DFT results

Task: estimate the DFT-r2SCAN result for cleavage fracture on (101) planes in tetragonal NbAl₃ (No. 139) (D0_22 structure) (remark: this method missed its lab check; r2SCAN probably overstates the clean faces' magnetism; leaves out plastic flow and lattice trapping).
Answer: Griffith mode-I fracture toughness (lowest over the crack front's directions) 1.06 MPa m^0.5 and Griffith mode-I fracture toughness (highest over the crack front's directions) 1.08 MPa m^0.5

Q: What does HSE06 on r²SCAN geometries give for substitutional Ge_(1−x)S_x (Fd-3m, x = 3.12%, [S] = 1.4×10²¹ cm⁻³) (non-SOC calculation, ordered array of neutral impurities, host at its undoped r2SCAN lattice constants, conduction band edge defined at L) (remark: not checked against measurements; the band edge that is followed isn't the host's outermost in this method)?
A: The computed band gap of the undoped host is 0.733 eV.

Task: estimate the PBEsol ΔSCF on r²SCAN geometries result for Al replacing Zr next to C replacing O (Al_Zr–C_O) in monoclinic ZrO₂ (charge +1, on the O site with 3 Zr at 2.05 to 2.16 Å, atom: C with 2 O at 1.44 to 1.49 Å, 1 Al at 1.92 Å and 1 Zr at 2.39 Å, part of the defect) (remark: such values missed their lab check; less sure, as charge may have moved towards the hole).
Answer: core-level C 1s binding-energy shift (relative to interstitial C at charge +4) -6.67 eV

Q: What does HSE06 on r²SCAN geometries give for the recoil ejection of Si from the surface of Si(111) with a monolayer of F in on-top sites (one per top-layer Si) (Si kicked along the outward surface normal, bonded by 4 Si-Si bonds, 2.36 Å beneath the topmost atom, 1.15 nm² supercell, T = 0 K) (remark: the same calculation in r2SCAN missed its lab check on differences between elements' cohesive energies)?
A: The frozen-atom removal energy (to take neutral Si far away with every atom frozen) is 9.32 eV.

Q: What does r²SCAN+rVV10 give for the initially clean (010) facet of α-phase MoO₃ with HCl adsorbed to a surface density of 7.0 × 10¹⁴ molecules/cm² (surface area of 1.29 nm² per cell) (remark: a rebuilt layer, which a real surface needn't reach; the slab may be too thin)?
A: The highest occupied level of the slab's upper half (relative to vacuum) is -8.14 eV and the lowest unoccupied level of the slab's upper half (relative to vacuum) is -6.25 eV.

Task: estimate the r²SCAN-D4/SMD//B3LYP-D4 with 12 explicit outer waters result for [Zr(OH)₂(H₂O)₆]²⁺ + C₆H₆O ⇌ [Zr(C₆H₅O)(OH)(H₂O)₆]²⁺ + H₂O in water (ligand, in any protonation state: phenolate) (remark: not checked against measurements, and ωB97M-V/SMD's mean absolute error on binding constants is 2.5 log units).
Answer: log10 of the equilibrium constant at 25 °C 0.8

Q: What does DD-r²SCAN give for interstitial Fe in beta-Si3N4 (P63/m) (in its lowest form at each charge) (remark: the supercell may bias an open shell's anisotropy; not checked against measurements)?
A: The lowest principal value of the elastic dipole (positive if it expands the crystal) (charge +2, Fermi level at the valence band top) is 0.8 eV, the middle principal value of the elastic dipole (positive if it expands the crystal) (charge +2, Fermi level at the valence band top) is 4.3 eV and the highest principal value of the elastic dipole (positive if it expands the crystal) (charge +2, Fermi level at the valence band top) is 5.7 eV.

Task: estimate the transition-state theory with Eckart tunneling on ωB97M-V//ωB97X-D3(BJ) result for the gas-phase abstraction Rh(MeCp)(chd) + F → Rh(cyclo[CH2CHCHCHCHCH])(MeCp) + HF (chd: 1,3-cyclohexadiene) (remark: not checked against measurements; in ωB97M-V at 300 °C it's limited by collisions, so only an upper bound; overstated, as the saddle lies below the reactants).
Answer: log10 of the reaction probability per collision (100 °C, high-pressure limit) 0.0, log10 of the reaction probability per collision (200 °C, high-pressure limit) 0.0, log10 of the reaction probability per collision (300 °C, high-pressure limit) 0.0 and log10 of the reaction probability per collision (400 °C, high-pressure limit) 0.0

Q: What does DFT-PBEsol give for IrAl(110) / SiO₂(0001) α-quartz (O-terminated) coincidence interface containing interstitial F (1 solute per 1.27 nm², 10:6 surface unit cell match, twist angle 0°, SiO₂ strain 1.4% and -0.6%) (remark: not checked against measurements; an idealized interface, with no sites tried inside the SiO2; the partner has distorted)?
A: The segregation energy from an interstitial site in bulk IrAl (negative if bound) (most stable site) is -5.35 eV.

Q: What does r²SCAN ΔSCF on HSE06 geometries give for an O atom (bonded to 4 Al at 1.82 to 2.04 Å; 4.3 Å from the defect's centre; 5.4 Å into the amorphous Al2O3 from the interface) at an O vacancy (charge +2; 3.7 Å into the amorphous Al2O3 from the interface) in a stack of amorphous Al2O3 on amorphous SiO2 (remark: atoms' shifts narrowly missed their lab check; one small model of the interface; includes a wider rearrangement of the stack)?
A: The core-level O 1s binding-energy shift (relative to the same atom without the defect) is 1.38 eV.

Q: What does PBE0-D3(BJ) on r²SCAN+rVV10 geometries give for the reaction Sn-O + HBr → Sn-Br + H-O of one molecule with one Sn-O bond in SnO₂ in the amorphous state (attack on Sn bonded to 5 O, cleaving one typical 2.06 Å bond to O that links 3 Sn, at 119° and 131° to that bond) (remark: the same calculation in r2SCAN+rVV10 missed its lab check on reaction energies; a learned potential made the glass; other bonds change too; the search is unsure in glasses with a metal; the molecule falls apart with no barrier)?
A: The reaction energy (from the free gas and the empty glass, negative if favourable) is 2.61 eV.

Task: estimate the RPBE//rev-vdW-DF2 result for Rh(EtCp)(cod) adsorbed on Rh(111) precovered with 10.2 H per nm² (1.57 nm² cell, cod: 1,5-cyclooctadiene) (remark: the same calculation in rev-vdW-DF2 missed its lab check on clean surfaces).
Answer: adsorption energy (negative if bound) 0.51 eV and change in adsorption energy from the clean surface (positive if weaker) 0.14 eV

Q: What does DD-PBE0 give for hydrogen interstitial defect in a-In-Ti-O, In/Ti = 5/1 (18 sampled electron trap sites, EF at the CBM) (remark: a learned potential made the glass; not checked against measurements; single trapped electrons weren't searched, and may be lower in hybrids)?
A: The share of sites whose stable charge is +1 is 100 %.

Q: What does ωB97M-V/SMD//B3LYP-D4 give for the H₃PO₄-aided Si-O hydrolysis step in aqueous etching of Ti silicate (cluster model SiF₃-OTi(OH)₃) (associative pathway, 3 additional explicit waters, etchant concentration 1 mol/L) (remark: this method missed its lab check; the change with temperature is unreliable; the metal has fewer neighbors than in many solids, so may react far more easily than its film; the metal may hold too few waters; forms with a further bridge, which can be much lower, were left out)?
A: The Gibbs energy barrier at 80 °C (largest rise from the reactants or any minimum reached first, even off the path) is 55.6 kJ/mol, the log10 of the Eyring rate per bond in s⁻¹ (80 °C, 1 mol/L of etchant) is 4.6, the Gibbs energy barrier at 160 °C (largest rise from the reactants or any minimum reached first, even off the path) is 67.7 kJ/mol and the log10 of the Eyring rate per bond in s⁻¹ (160 °C, 1 mol/L of etchant) is 4.8.

Q: What does RPBE on r²SCAN geometries give for Ga diffusion by exchange with a vacancy in cubic RuAl (No. 221) (substitutional on the Al site, paired with an Al vacancy, chemical potentials limited by the elemental phases or spontaneous vacancy formation, competing compounds neglected) (remark: the same calculation in r2SCAN missed its lab check; a structure wasn't relaxed in its final electronic state; an upper bound; the vacancy wasn't relaxed in its final electronic state; diffusion in real samples may be far faster)?
A: The activation energy of diffusion with equilibrium vacancies (Ru-rich) is 5.08 eV and the activation energy of diffusion with equilibrium vacancies (Al-rich) is 6.35 eV.

Task: estimate the r²SCAN+rVV10 on r²SCAN geometries result for tungsten interstitial in amorphous GeSe (q = 0 e, averaged over the simulation cells) (remark: not checked against measurements; a learned potential made the glass; a saddle is unconfirmed; a lower path may be missing).
Answer: barrier to migrate 10 Å from its lowest site 3.26 eV